Computed values

Compound; Space group; System; Method; Energy relative to the unstrained cell [meV/atom]; Uniaxial stress, positive in tension [GPa]
silica (SiO2); P6222; +1.5% uniaxial strain along [1-100], other dimensions held; r2SCAN+D3(BJ); 1.634; 3.163